- phi-AgIn₂ [No. 140], neutral In vacancy, 24 atoms/cell: DFT-PBE average outward movement of the atoms coordinating the defect site 0.039 angstrom, max. displacement of host atoms 0.159 angstrom
- RuP [No. 62]: DFT-PBE density of states within about 0.2 eV of the Fermi energy 0.522 states/eV per atom
- MgPbSeTe [R3m], neutral Li interstitial, 28-atom cell: DFT-PBE calculated widest DOS gap near the Fermi level E_F 0.528 eV, calculated electronic gap between occupied and empty levels 0.000 eV
- ordered Zr₀.₅Ti₀.₅Si [No. 31]: DFT-PBEsol lattice parameter a 3.700 angstrom, b-axis lattice constant 6.698 angstrom, unit cell dimension c 5.140 angstrom, D_calc 5.090 g/cc, mean nearest-neighbour distance 2.525 angstrom, minimum interatomic distance 2.426 angstrom
- BaSrTi₂O₆ [No. 160]: DFT-PBE V/N 12.8 A^3/atom
- BAs [No. 42], two-dimensional (2D) nanosheet, 3-layer slab: rVV10 (remark: doubtful) calculated band gap 0.34 eV [measured: bulk BAs (zincblende, F-43m): band gap 1.82 eV]
- V2AlC MAX phase [P63/mmc], In substituting for Al, 1 in 8: DFT (r2SCAN) density of states within about 0.4 eV of the Fermi energy 0.550 states/eV per atom
- Ge₅Si₂C₃(112̄0) slab [No. 160], 3.5-Å-thick slab: DFT-PBE work function 4.69 eV
- InAlS₃ [No. 8], two-dimensional (2D) nanosheet, 2-layer slab: PBE+D3(BJ) energy of cleavage 0.31 J/m^2
- InAlNSb [No. 160], neutral Sb vacancy, relative to the pure elements, supercell of 28 atoms: revTPSS (remark: doubtful: it includes the strain energy of another functional's geometry) E_f 0.52 eV
- PtNiGeSi(010) slab [No. 26], 17.7-Å-thick slab: MACE-MPA-0 (machine-learned potential) surface formation energy 1.45 J/m^2
- SrAg₄Sb₂ [No. 166], Ag-site Cd (14-fold site), 25% Cd-doped: DFT-PBEsol density of states within about 0.4 eV of the Fermi energy 0.231 states/eV per atom
- InGaO₃(101̄1) slab [No. 148], 8.6-Å-thick slab: HSE06@PBE calculated band gap 2.78 eV [measured: bulk InGaO3 (β-Ga2O3 type, C2/m): band gap 3.3 eV (approximate)]
- Sc₃RuIr₂P₃ [No. 38], P-site As (next to 4 Ir, 2 Ru and 3 Sc), 16.7% As-doped: DFT (r2SCAN) density of states within about 0.4 eV of the Fermi energy 0.417 states/eV per atom
- GaP, slab cut parallel to the (0001) plane, around 13 angstroms thick, outermost gallium swapped out for boron: DFT-PBE work function 3.90 eV
- CsI [Fm-3m], (110) surface, 11.1 Å film: DFT-PBEsol calculated band gap 3.58 eV [measured: bulk CsI (phase not stated): band gap 6.2 eV (Tl-activated, approximate)]